At the DFT (LDA) level, a nanosheet of Sb2SSeTe (R3m) (2 layers) (remark: doubtful) shows an E_vac − E_CBM of 4.9 eV.